interstitial H near the interface of SiO2 on Si0.5Ge0.5(001) strained to Si, 1.1 Å into the amorphous SiO2 from interface 2, bonded to 2 Si at charge +1, bonded to 1 Si at charge -1 | TASK (remark: one site in one model; shallow levels aren't counted; its rebonding leaves an atom further out short of a bond; its depth differs with its charge) | q(E$_{F}$ = E$_{VBM}$), Si$_{0.5}$Ge$_{0.5}$ 0.00 e | stable charge q at the Si$_{0.5}$Ge$_{0.5}$ conduction-band edge Fermi level position -1 e